First-principles data

With r2SCAN meta-GGA, we obtain for the (010) surface of LaBiO2Se [P21/m] (8.1 Å film) an E_vac − E_CBM of 1.79 eV.
With MS2, we obtain for a neutral H interstitial in Mg3Zr [P4/mmm] (32-atom cell) a density of states within about 0.4 eV of the Fermi energy of 0.539 states/eV per atom.
With GGA-PBEsol, we obtain for a neutral gallium antisite on the aluminum site (4-fold site) in Y₂Zn₄GaAl₃ [P-4m2, tetragonal] (30-atom host supercell) a density of states within about 0.4 eV of the Fermi energy of 0.274 states/eV per atom.
With PET-OMat-S (machine-learned potential), we obtain for a neutral Ir-on-Ta antisite in TaIrRh [P63/mmc] (36-atom cell, from the pure elements) a defect formation energy of 2.54 eV.
Calculations on BaMgSi [Pnma, orthorhombic] with HSE06 hybrid DFT yield a calculated maximum bandgap in the neighbourhood of the Fermi energy of 0.419 eV and a calculated E_gap (HOMO-LUMO) of 0.419 eV.
With r²SCAN+SOC, we obtain for La₄RuAu(010) surface [C2/c, monoclinic] (12.7 Å thick film) a density of states within about 0.2 eV of the Fermi energy of 1.045 states/eV per atom.
Calculations on a silver-for-platinum substitution in YPt₂Cu [P4/mmm, tetragonal] (substitution level 1/16) with SevenNet-l3i5 (machine-learned potential) yield a substitutional energy of 1.32 eV.
Calculations on W₂SeTe₃ [Cm, monoclinic] with r²SCAN+rVV10 yield a calculated electronic band gap of 0.95 eV.
Calculations on the (010) surface of TaNbMo2 [Cmm2] (9.2 Å film) with r²SCAN+SOC (remark: doubtful: it includes the strain energy of another functional's geometry) yield an E_surf of 2.67 J m⁻².
With r2SCAN meta-GGA, we obtain for a bismuth-for-lead substitution (site 2 of 3) in Pb₆STe₅ [P-3m1, trigonal] (substitution level 1/24) a calculated maximum bandgap in the neighbourhood of the Fermi energy of 0.866 eV and a calculated E_gap (HOMO-LUMO) of 0.000 eV.
Calculations on Cs₂Pd₂CoS₄ [Fmmm, orthorhombic] with r2SCAN meta-GGA yield a calculated maximum bandgap in the neighbourhood of the Fermi energy of 0.591 eV and a calculated E_gap (HOMO-LUMO) of 0.591 eV.
With r²SCAN+D4, we obtain for a neutral indium vacancy (site 1 of 4) in In₅Al₃N₈ [Pm, monoclinic] (32-atom supercell, referenced to the pure elements) (remark: doubtful: it includes the strain energy of another functional's geometry) a defect formation energy of 6.23 eV.
With OFR2, we obtain for a neutral copper vacancy in BaSrCu₂S₂F₂ [P4mm, tetragonal] (32-atom host supercell) (remark: doubtful) a net spin magnetic moment per cell of 0.312 Bohr magnetons and a largest local spin magnetic moment μ_spin of 0.025 Bohr magnetons.
With r²SCAN+D4, we obtain for CdAlSbSe(11-20) surface [R3m, rhombohedral] (15.2 Å thick film) an E_vac − E_CBM of 3.93 eV.
With GGA-PBEsol, we obtain for a platinum-for-cobalt substitution (site 1 of 3) in Co₅Ni₃ [Cmmm, orthorhombic] (substitution level 1/20) a substitutional energy of -0.12 eV.
With BEEF-vdW, we obtain for an antimony-for-bismuth substitution in Ba₂In₂Bi₂P [C2/m, monoclinic] (substitution level 1/8) a density of states within about 0.4 eV of the Fermi energy of 0.320 states/eV per atom.
Calculations on an iodine-for-selenium substitution (6-fold site) in Bi₃Se₄ [R-3m, rhombohedral] (substitution level 1/16) with rVV10 yield a density of states within about 0.4 eV of the Fermi energy of 0.466 states/eV per atom.
Calculations on a neutral germanium vacancy (next to 6 Hf and 3 Mo) in HfMoGe [P31m, trigonal] (27-atom supercell, referenced to the pure elements) with HSE06 hybrid DFT (remark: doubtful: it includes the strain energy of another functional's geometry) yield a defect formation energy of 3.41 eV.
Calculations on Ba₂SrAu₂Zn₂As₄ [C2/m, monoclinic] with PET-MAD-S 1.6+D3(BJ) (machine-learned potential) yield a mean atomic volume of 25.0 Å3/atom.
With HLE17, we obtain for a bismuth-for-tellurium substitution in a sheet of WTe₂ (substitution level 1/24) a calculated maximum bandgap in the neighbourhood of the Fermi energy of 0.931 eV and a calculated E_gap (HOMO-LUMO) of 0.000 eV.
Calculations on RhNi₃Si₂ [Pmc2₁, orthorhombic] with SevenNet-l3i5 (machine-learned potential) yield a modulus of rigidity (Hill average) of 54.15 GPa, a Young's modulus E in the Hill approximation of 148.4 GPa, a Poisson's ratio (Hill) of 0.370, a polycrystalline longitudinal sound velocity of 5.798 km/s, a vt (polycrystal) of 2.630 km/s and a θD from elastic constants of 387.2 K.
Calculations on a neutral Ni vacancy in NiAg2Cu5 [Pmmm] (32-atom cell, from the pure elements) with DFT-LDA (remark: doubtful: it includes the strain energy of another functional's geometry) yield a defect formation energy of 1.33 eV.
With r²SCAN+rVV10, we obtain for RbIrPoO6 [P312] (remark: doubtful: it includes the strain energy of another functional's geometry) an E_f of -1.04 eV atom⁻¹.
Calculations on the (100) surface of TiCo2NiSi2 [Pmn21] (7.2 Å film) with r2SCAN meta-GGA yield a vacuum work function of 4.66 eV.